DFT results

the reaction SiI3N(CH3)2* → SiI2N(CH3)2* + I* on Sc/Si-terminated ScSi(010) (axes c < a < b); harmonic transition-state theory on optB88-vdW//rev-vdW-DF2 (remark: the same calculation in rev-vdW-DF2 missed its lab check on barriers; it probably has a faster way to split; no saddle, as the path falls straight to the products; a reactant or product has no intact minimum); log10 kb (s⁻¹ per site, unit coverages) at 300 °C -18.4
hydroxylated monoclinic HfO2(-111), with 2.3 terminal OH and 2.3 bridging OH per nm², reaction O-H* + Cu(dmap)2 → O-Cu(dmap)* + Hdmap (first ligand exchange; dmap = 1-dimethylamino-2-propoxo), 1.31 nm² cell; rev-vdW-DF2//r²SCAN+rVV10 (remark: r2SCAN+rVV10 missed its lab check on barriers; the path ends above the lowest product, and the step's own rise may be far lower); ΔE‡_overall, largest rise from any state to a subsequent one, desorption step included 1.76 eV
bare CoSi2(111), ending in a Si-Co-Si trilayer, ordered monolayer of the amine C6H7N (R-NH2 → RNH2*, R = phenyl), molecular coverage 4.1 nm⁻², 2 per periodic cell; optB88-vdW on rev-vdW-DF2 geometries (remark: this kind of calculation missed its lab check; such changes were mostly too negative; noisy by about 0.05 eV; not every molecule is bonded to the surface); work function shift ΔΦ on coating -1.95 eV
surface reaction N2O* → NO* + N* over Ru(0001) in the presence of 2.5 adsorbed acac groups per nm², 1.59 nm² cell, acac: acetylacetonate; harmonic transition-state theory on RPBE//rev-vdW-DF2; log10 of the forward rate constant in s⁻¹ at 200 °C 13.0; log10 of the forward rate constant in s⁻¹ at 300 °C 13.1; log10 of the forward rate constant in s⁻¹ at 400 °C 13.1; log10 kb (s⁻¹ per site, unit coverages) at 300 °C -4.2; log10 of the reactive uptake coefficient at 300 °C, excluding site blocking by the layer -2.6
gaseous TePhCl⁺, doublet, cation of: chloro(phenyl)tellurium; ωB97X-D3(BJ); Hirshfeld atomic charge of Te 0.66 e; Hirshfeld charge on the C6H5 group 0.31 e; Hirshfeld atomic charge of Cl 0.04 e; integrated spin density on the Te atom (Hirshfeld partitioning) 0.66; stockholder spin population of the phenyl ligand 0.25; integrated spin density on the Cl atom (Hirshfeld partitioning) 0.09
amorphous oxide of In and Ga in the atomic ratio 3:1, Ga atom (with a share of the trapped electrons; neighbours O at 1.84, 1.90 and 1.99 Å; nearest metal In at 2.82 Å; 1.6 Å from the defect) at an O vacancy with one H 2.3 Å away (charge -1; as H on metal; the missing O was bonded to 4 In; the metals nearest to the vacant site are Ga at 1.6 Å, In at 2.2 Å, In at 2.3 Å, In at 2.6 Å and In at 3.7 Å); r2SCAN (remark: not checked against measurements; a learned potential made the glass; it may ionize in a larger cell; metals trap two of the electrons, and in HSE06 such forms are almost never as stable as charge +1; without the cell's charged background, about 0.2 eV higher per unit of positive charge; with the core hole its sign may differ); initial-state contribution to the Ga 1s binding energy shift from the average over Ga atoms in the defect-free film 0.07 eV; initial-state Ga 1s core-level binding energy shift relative to the same atom in the defect-free structure 0.04 eV
N(CH3)2 adsorbed on Al-terminated Ni2Al3(10-11); rev-vdW-DF2 (remark: this method missed its lab check); energy of formation from CH4(g), NH3(g) and H2(g) 0.33 eV
Pt_6 cluster on a 1T-PtSe2 monolayer; r²SCAN+rVV10 (remark: this method missed its lab check; reactions weren't searched for, so a lower one may exist); ΔE (surface-bond-breaking vs lowest-energy intact configuration) -0.98 eV
solid In2(dmae)2(Me)4, molecular crystal, space group Pna21; rev-vdW-DF2; calculated density 1.700 g/cm3; shortest cell axis length 10.226 Å; second-smallest lattice parameter, median(a, b, c) 11.484 Å; largest lattice constant 15.503 Å; frequency of the lowest optical mode at the Γ point 7 cm⁻¹
an O vacancy near the interface of HfSiO4 on Si(001), 1.2 Å into the amorphous HfSiO4 from interface 2, the lower (001) face of Si against HfSiO4, at a site bonded to 1 Hf + 1 Si; HSE06 (remark: one site in one model); net spin moment of the cell at charge +2 0.00 μ_B; shortest distance between neighboring atoms across the vacancy, Si-Hf, charge state +2 4.67 Å
C-type yttrium(III) oxide, (H_i–Hf_Y) defect complex, defect charge -1, S = 1/2, Y position (6 × O, d_avg = 2.28 Å), ~C1 point symmetry; PBEsol on HSE06 geometries; net unpaired spin on all hydrogen atoms combined 0.00 electrons; net unpaired spin on all hafnium atoms combined 0.01 electrons; net unpaired spin on all oxygen atoms combined 0.40 electrons; net unpaired spin on all yttrium atoms combined 0.60 electrons
hydroxylated (001) surface of anatase TiO2 with 4.7 terminal OH groups per nm², Cl atom (bonded to Si; accepting an H bond from O) of intact adsorbed SiH2Cl2, 0.78 nm⁻² coverage; r²SCAN ΔSCF on r²SCAN+rVV10 geometries (remark: not checked against measurements; the real surface's full reconstruction is left out; partly dissociated, with a bond stretched by over 18%); Cl 2p3/2 XPS chemical shift referenced to the Cl atom bonded to Si in the free SiH2Cl2 molecule -1.10 eV; Cl 2p3/2 BE shift, initial-state part (reference: Cl bonded to Si in gas-phase SiH2Cl2) 0.32 eV; core-hole screening part of the Cl 2p3/2 CLS relative to Cl bonded to Si in an isolated SiH2Cl2 molecule -1.42 eV
titanium(III) nitride (Fm-3m), vacancy-assisted Sc migration, replacing titanium, with a titanium-site vacancy as its partner; PBEsol on r²SCAN geometries (remark: the same calculation in r2SCAN missed its lab check); Q at fixed vacancy concentration 3.95 eV
aluminium nitride, (Zr_Al–Y_Al) defect complex, Q = 0, S = 1/2, point group ~Cs; PBEsol on HSE06 geometries; net unpaired spin on all aluminum atoms combined 0.17 electrons; net unpaired spin on all nitrogen atoms combined 0.27 electrons; net unpaired spin on all yttrium atoms combined 0.11 electrons; net unpaired spin on all zirconium atoms combined 0.45 electrons
Te-doped InAlP2 (P4̅m2), 1.56% Te_P, 3.4×10²⁰ cm⁻³, ordered alloy supercell, periodic charge-neutral doping, pristine r2SCAN lattice constants, SOC not included; LAK on r²SCAN geometries (remark: the same calculation in HSE06 missed its lab check); theoretical doping-induced band gap change between the host-like band edges -0.021 eV
interstitial O at the Σ5 (310)[001] symmetric tilt grain boundary in bcc Mo, one O atom per 0.31 nm² of boundary, pulled along its normal at 0 K with the lateral lattice held, 52-site bicrystal 5.2 Å across at its narrowest with boundaries 13 Å apart, strain counted from the clean bicrystal's length, tension positive; PBEsol (remark: not fully relaxed; a rearranged structure's, as it has already given way in part); normal stress at 15.75% strain 18.3 GPa; normal stress at 16.5% strain 18.1 GPa; normal stress at 18% strain 20.0 GPa
ZrSiO4 (I41/amd), Al on Si's site next to F on O's site, charge -1, spin 1/2, about Cs symmetry, nucleus: F with 1 Al at 1.74 Å and 2 Zr at 2.25 to 2.36 Å, part of the defect, 2.25 Å from the atom with the most spin; HSE06 (remark: in a test radical the isotropic part was over 25% off the all-electron value); smallest-magnitude principal value of the ¹⁹F hyperfine tensor 27.6 MHz; principal fluorine-19 hyperfine coupling of intermediate magnitude -29.1 MHz; ¹⁹F principal hyperfine coupling constant (largest in magnitude) -30.6 MHz; core-polarization contribution to the isotropic ¹⁹F hyperfine constant -9.20 MHz
amorphous Al2O3 between Mo(110) electrodes, Al atom (bonded to 2 O at 1.88 Å and 4 Mo at 2.66 to 3.09 Å; 2.2 Å into the amorphous Al2O3 from the electrode's outer plane) in a stack; LAK ΔSCF on r²SCAN geometries (remark: atoms' shifts narrowly missed their lab check; one small model of the interface; the stack has a lower, rebuilt form; the oxide's binding energies are probably too high); Al 2p core-electron binding energy (CEBE) from the Fermi level, with one-line calibration to experiment 73.73 eV
hydroxylated wurtzite ZnO(0001), with 5.6 bridging OH per nm², surface Zn atom (bonded to 3 O, and to Cl of the adsorbate; 1.3 Å below the adsorbate-free surface's top heavy atom) beside reacted Si2Cl6 (split into Cl5Si2 (on O) and Cl (on Zn)), coverage 0.92 per nm²; r²SCAN+rVV10 (remark: the slab has an unscreened polarization field; other products may be lower); bond distance R(Zn–O) 1.95 Å; Zn–Cl bond length to the adsorbate 2.40 Å
monoclinic zirconium oxide (P2_1/c), S_O, charge -1, spin 1/2, on the O site with 3 Zr at a mean 2.09 Å, about C1 symmetry, nucleus: Zr with 7 O at 2.03 to 2.32 Å, 4.0 Å from the atom with the most spin; PBEsol on HSE06 geometries; Voronoi spin population of the atom 0.035 electrons
shorted FeCAP made of (001)-oriented Pca21 HfO2 and W(110) electrodes, abrupt single-domain model, 8 cation planes across the film, bcc W lattice-matched to the film by strain, cubic fluorite as the polarization reference; TASK on r²SCAN+rVV10 geometries (remark: the same calculation in r2SCAN+rVV10 missed its lab check; includes any change in the interface's bonding); n-type Schottky barrier for P away from the electrode relative to P toward it -0.51 eV
bond-breaking step NH3* → NH2* + H* on oxygen-precovered iridium (111), 9.7 O nm⁻², surface cell area 1.03 nm²; r²SCAN+rVV10//rev-vdW-DF2 (remark: the same calculation in rev-vdW-DF2 missed its lab check on clean surfaces' barriers; the layer rearranges into a higher form than its reference, and a lower one may exist; the barrier may be too high, as the path starts above the reactants' lowest state; the search may have missed a lower arrangement of the layer); energy barrier for the surface reaction from the adsorbed initial state 1.96 eV; activation energy of the reverse reaction from the separately adsorbed products 0.51 eV
a parallel bilayer of MgCl2 on SnS2 sliding from AbC AbC to AbC BcA stacking, sites lettered from the bottom, anions in capitals, strained to a common lattice; rev-vdW-DF2 (remark: not checked against measurements); unit-cell parameter 3.660 Å; shift in the vacuum electrostatic potential step, Δ(V_above − V_below) -26.7 mV; 2D ferroelectric polarization (half the magnitude of the out-of-plane dipole change per area on switching) 0.118 pC/m; max. interlayer shear stress τ_max leaving AbC AbC stacking order 241 MPa
hexagonal boron nitride, (C_B–Be_B) defect complex, expt. lattice, Q = 0; r2SCAN; QTAIM charge of a single N atom 3.1 Å away from the defect centre -2.21 e; ⟨q_Bader⟩ over 3 B atoms at 3.3 Å from the defect centre 2.22 e; QTAIM charge of a single B atom 3.4 Å away from the defect centre 2.22 e; ⟨q_Bader⟩ over 2 B atoms at 3.8 Å from the defect centre 2.22 e